First-principles data

1. F-substituted a-HfO2, 3.3 of the initial 6.7 OH per nm² exchanged for F, periodic surface cell, 1.20 nm² in area: r2SCAN+rVV10 (remark: a rebuilt layer, which a real surface needn't reach; from a provisional projection; one patch of a glass that a learned potential made) mean ICOHP for F-Hf pairs where the added F binds to 1 Hf -6.49 eV, average F–Hf ICOBI of added F atoms coordinated to 1 Hf 0.73